First-principles data

* α-cristobalite SiO2(101) with 4.9 single silanols per nm², reaction O-H* + Mn(iPr-amd)2 → O-Mn(iPr-amd)* + HiPr-amd (first ligand exchange; iPr-amd = N,N'-diisopropylacetamidinato), 1.63 nm² cell: r2SCAN+rVV10 Bader charge of the reacting O atom at the transition state -1.53 e, Bader charge of the reacting H atom at the transition state 0.58 e, Bader charge of the reacting Mn atom at the transition state 1.44 e